Simulation summary

Q: What does GGA-PBEsol give for TiRhGe (space group P6̄2m, #189)?
A: The calculated electronic band gap is 0.00 eV.